First-principles data

compound	space group	system	theory	remark	result
Ba₂Ga₆SiGe	#38	-	AM05	doubtful: it includes the strain energy of another functional's geometry	formation energy -0.46 eV/atom
In₆AlPSb₆	#1	Pb_In (site 3 of 3), substituted fraction x = 1/12	optB88-vdW	doubtful: it includes the strain energy of another functional's geometry	substitution energy 0.84 eV
Zr₂Ni₂GaSb	#43	Sc_Zr, substituted fraction x = 1/8	DFT (PBEsol)	-	calculated widest gap near the Fermi level 0.514 eV; calculated gap between filled and empty levels 0.000 eV
MnIrCoAl	F-43m	-	DFT (PBEsol)	-	net magnetic moment 1.00 μB/atom
BeSnSb2	-	(110) film, about 11 Å thick (on the ordered crystal's own axes), with Bi for the outermost Sb	v2-sregTM	-	density of states within about 0.2 eV of the Fermi level 0.075 states/eV per atom
As₂S₂Se	#14	-	HSE06+D3	-	mean electron effective mass 0.56 m_e
Cd₂SnO₄ (cadmium stannate)	#55	-	GW (G0W0 from r2SCAN)	-	calculated widest gap near the Fermi level 1.666 eV; calculated gap between filled and empty levels 1.666 eV
Ti₂CoPd	#65	-	r2SCAN meta-GGA	-	density of states within about 0.4 eV of the Fermi level 1.117 states/eV per atom; shear modulus (Hill average) 50.16 GPa; Young's modulus (Hill average) 137.6 GPa; Poisson's ratio (Hill average) 0.371; longitudinal speed of sound in a polycrystal 5.643 km/s; transverse speed of sound in a polycrystal 2.551 km/s